We ran r2SCAN+rVV10 on FrPbSb (C2/m) and found that its average atomic basin volume of francium from Bader analysis is 44.8 Å^3, its average atomic basin volume of lead from Bader analysis is 37.9 Å^3 and its average atomic basin volume of antimony from Bader analysis is 46.0 Å^3.